First-principles data

Formula, Symmetry, Functional, Remark, Result
SrAuAs, I4_1md, DFT-PBEsol, -, E_f -0.88 eV atom⁻¹
Sr2MnReSi2, P-4m2, r²SCAN+rVV10, doubtful: the cell and its end members may not have kept one structure, mixing energy relative to SrMnSi and SrReSi in the P4/nmm structure -57.09 meV/atom